{"compound": "V3TiN2", "space_group": "Imma", "method": "r2SCAN", "mean interatomic distance between vanadium and its 3 nearest neighbouring atoms [Å]": 1.987}
{"compound": "CrV3Nb2W2C6", "space_group": "Pm", "method": "r2SCAN", "mean interatomic distance between vanadium and its 3 nearest neighbouring atoms [Å]": 2.054, "mean interatomic distance between chromium and its 3 nearest neighbouring atoms [Å]": 1.948}